Simulation summary

Calculations on Co4LuLa3Si4 (space group I4mm, No. 107) with rev-vdW-DF2 (remark: doubtful: it includes the strain energy of another functional's geometry) yield an energy relative to the composition-weighted average of LaCoSi and LuCoSi in their P4/nmm forms of 19.13 meV per atom.